Calculated properties

- B2 AlNi (No. 221), (110) surface plane, 16.4 Å thick film: DFT-r2SCAN (remark: doubtful: it includes the strain energy of another functional's geometry) surface formation energy 1.8 J/m2
- cubic BN, (110) surface plane, 12.8 Å thick film: DFT-PBE surface formation energy 2.8 J/m2
- TiMoRe2 (No. 225), (110) surface plane, 4.4 Å thick film: DFT-PBEsol (remark: doubtful: it includes the strain energy of another functional's geometry) surface formation energy 3.3 J/m2
- CuPt-ordered In0.5Al0.5P (No. 160), (11-20) surface plane, 6.1 Å thick film: MACE-MPA-0+D3(BJ) (machine-learned potential) surface formation energy 0.9 J/m2
- α-quartz BeF2 (P3121), (0001) surface, 5.2 Å film: SevenNet-0 (machine-learned potential) surface formation energy 0.8 J/m2
- ordered SnS1.5Se0.5 (No. 44), (110) surface plane, 15.7 Å thick film: DFT-PBEsol surface formation energy 0.4 J/m2
- W2MoSi6 (No. 69), (010) surface plane, 7.9 Å thick film: DFT-PBE surface formation energy 2.4 J/m2
- ordered Na0.5Li0.5AlS2 (No. 156), (11-20) surface plane, 9.6 Å thick film: DFT-PBEsol (remark: doubtful: it includes the strain energy of another functional's geometry) surface formation energy 0.1 J/m2
- ZrNb3C4 (No. 166), (11-20) surface plane, 4.8 Å thick film: DFT-PBE surface formation energy 3.2 J/m2
- GaAl4P3Sb2 (R3m), (11-20) surface, 6.1 Å film: DFT-PBE (remark: doubtful: it includes the strain energy of another functional's geometry) surface formation energy 0.6 J/m2
- ordered KBeAs0.5P0.5 (No. 187), (11-20) surface plane, 3.8 Å thick film: DFT-PBEsol surface formation energy 0.6 J/m2
- B1 MgSe, (001) surface plane, 13.6 Å thick film: PET-MAD-S 1.6 (machine-learned potential) surface formation energy 0.4 J/m2
- CrB-type NbB (Cmcm), (001) surface, 4.7 Å film: DFT-PBE (remark: doubtful: it includes the strain energy of another functional's geometry) surface formation energy 3.2 J/m2
- FeB2 (No. 62), (100) surface plane, 4.8 Å thick film: DFT-r2SCAN surface formation energy 2.7 J/m2
- stishovite (SiO2) (P42/mnm), (100) surface, 4.2 Å film: PET-OMat-S (machine-learned potential) surface formation energy 1.0 J/m2 [observed: SiO2 (amorphous): mean surface energy 0.259 J/m² (296 K, surface enthalpy, dried precipitated silica gel, heat of solution calorimetry)]
- Ta2MoCo (No. 225), (110) surface plane, 4.4 Å thick film: DFT-PBE (remark: doubtful: it includes the strain energy of another functional's geometry) surface formation energy 2.6 J/m2
- L12 Pd3Sn (Pm-3m), (111) surface, 4.7 Å film: DFT-PBE surface formation energy 1.1 J/m2
- CoWP (No. 62), (001) surface plane, 6.7 Å thick film: PET-OMat-S (machine-learned potential) surface formation energy 2.4 J/m2
- Sc3AlN4 (R-3m), (11-20) surface, 7.7 Å film: optB88-vdW (remark: doubtful: it includes the strain energy of another functional's geometry) surface formation energy 3.0 J/m2
- LaCo2Ge (No. 166), (11-20) surface plane, 6.1 Å thick film: DFT (LDA) surface formation energy 1.6 J/m2
- thortveitite (Sc2Si2O7) (No. 12), (110) surface plane, 10.1 Å thick film: DFT-PBEsol surface formation energy 1.0 J/m2
- CoAg (No. 166), (11-20) surface plane, 6.7 Å thick film: DFT-PBE (remark: doubtful: it includes the strain energy of another functional's geometry) surface formation energy 1.3 J/m2
- Pd2GaSb (No. 31), (100) surface plane, 5.6 Å thick film: MACE-MPA-0 (machine-learned potential) surface formation energy 0.9 J/m2
- TiSnO4 (No. 119), (100) surface plane, 5.8 Å thick film: MACE-MPA-0 (machine-learned potential) surface formation energy 0.7 J/m2